HgAl4As4S [R3m, No. 160] by r²SCAN -> volume 23.4 Å³/atom
ordered BeTe0.6Se0.4 [C2, No. 5], temperature: 300 by r2SCAN+rVV10 -> lattice thermal conductivity along c at 300 K by the Boltzmann equation in r2SCAN 39.84 W/(m K)